Calculated properties

HISS gives a Ga dangling bond (backed by two As and one O) with added Br near the interface of Al2O3 on cation-terminated In0.5Ga0.5As(001) (0.4 Å into the In0.5Ga0.5As from interface 1, the upper cation-terminated (001) face of In0.5Ga0.5As against Al2O3) (remark: one site in one model; the site was built around H, so may be tight; a lower structure may be missing; not checked against measurements) an E<sub>b</sub>(Br) at constant q = 0 (vs. free Br atom, E<sub>b</sub> > 0 means bound) of 3.42 eV, a binding energy relative to an isolated Br atom (positive if bound) with the Fermi level at the valence band maximum of In<sub>0.5</sub>Ga<sub>0.5</sub>As of 2.41 eV, a bromine binding energy referenced to the isolated atom (Fermi energy at the center of the In<sub>0.5</sub>Ga<sub>0.5</sub>As bandgap, positive if favorable) of 2.83 eV and a Br binding energy E<sub>b</sub> (free-atom reference, positive if bound, E<sub>F</sub> at the In<sub>0.5</sub>Ga<sub>0.5</sub>As CBM) of 3.25 eV.
PBEsol on HSE06 geometries gives the titanium-silicon pair (Ti<sub>Hf</sub>–Si<sub>Hf</sub>) in monoclinic HfO<sub>2</sub> (charge +1, spin 1/2, about C1 symmetry, nucleus: Ti with 6 O at 1.81 to 2.28 Å, part of the defect, 3.16 Å from the atom with the most spin) (remark: a lower, rearranged state exists) an integrated spin magnetization in the atom's Voronoi volume of 0.001 electrons.
RPBE//r²SCAN+rVV10 gives the reaction H(surface) + 1/2 F2(g) → F(surface) + 1/2 H2(g) on diamond(100)-(2×1), with one H on each dimer atom, after replacing 15.8 H per nm² by F (lateral cell area of 1.01 nm²) (remark: r2SCAN+rVV10 missed its lab check on metals) a mean energy of reaction for building up this coverage from zero of -1.45 eV.
rev-vdW-DF2//r²SCAN+rVV10 gives the reaction O-H* + InCl3 → O-InCl2* + HCl (first ligand exchange) on OH-terminated amorphous InGaZnO<sub>4</sub> (6.9 OH nm⁻²) (periodic cell with a 1.16 nm² cross section) (remark: r2SCAN+rVV10 missed its lab check on barriers; a lower path may exist; a more strongly bound state lies off this path; one patch of a glass that a learned potential made; the gas binds more strongly elsewhere, from where a barrier would be higher) an activation energy E<sub>a</sub> measured from the adsorbed state of 1.25 eV and an overall ΔE‡ including the desorption step (greatest rise from any state to any that follows it) of 1.52 eV.
LAK on r²SCAN geometries predicts that S-doped BAs (F-43m, 5.7×10²⁰ cm⁻³, 1.56% of As sites substituted) (periodic charge-neutral doping, pristine r2SCAN lattice constants, SOC not included) (remark: the same calculation in HSE06 missed its lab check) has a theoretical Δ(E<sub>C</sub> − E<sub>V</sub>) on doping for the host-like band edges of -0.036 eV.
ωB97M-V/C-PCM//B3LYP-D4 gives the SiH(OH)-Si bond along an edge of a ten-atom silicon cage with H caps, as on Si(100), under aqueous H<sub>2</sub>O<sub>2</sub>/HCl oxidation (3 more explicit waters, c(etchant) = 1 mol/L, etchant preassembled, oxidation in multiple steps) (remark: this method missed its lab check) a Gibbs free energy of the reactant complex relative to the separated reactants at 25 °C of 22.6 kJ mol⁻¹, a ΔG<sub>IM</sub> relative to the sum of the isolated reactants (adduct intermediate, T = 25 °C) of 48.4 kJ mol⁻¹, a Gibbs energy at 25 °C of the 2nd TS (forming bond Si–O, breaking bonds Si–Si and O–O, 2 hydrogen transfers) minus that of the separated reactants of 107.8 kJ mol⁻¹ and a G(product complex) − G(separated reactants) at 25 °C of -496.0 kJ mol⁻¹.
r²SCAN ΔSCF predicts that an O atom (of a hydroxyl; neighbours Ga at 1.99 Å (which has 5 O), Ga at 2.04 Å (6 O); H at 0.984 Å; 0.98 Å from the defect) at interstitial H (charge -1; as a hydroxyl; nearest metals Zn at 2.4 Å, Ga at 2.4 Å, Ga at 2.5 Å, Ga at 2.7 Å and In at 2.9 Å) in amorphous In-Ga-Zn-O (In:Ga:Zn = 3:2:1) (remark: a learned potential made the glass; metals trap two of the electrons, and in HSE06 such forms are almost never as stable as charge +1; includes a lasting rearrangement of the glass; without the cell's charged background, about 0.2 eV higher per unit of positive charge) has an O 1s chemical shift in binding energy, referenced to the average of all O sites in the defect-free film of 0.42 eV.
PBEsol on HSE06 geometries predicts that the zirconium-hafnium pair (Zr<sub>Al</sub>–Hf<sub>Al</sub>) in α-Al<sub>2</sub>O<sub>3</sub> (space group R-3c) (charge +1, spin 1/2, about C3 symmetry, nucleus: Al with 6 O at 1.81 to 2.01 Å, 3.65 Å from the atom with the most spin, mean of 3 alike) (remark: the isotropic part lacks core polarization) has an isotropic component of the aluminum-27 hyperfine interaction of 4.80 MHz and a b(²⁷Al) = (A<sub>∥</sub> − A<sub>iso</sub>)/2 of 0.37 MHz.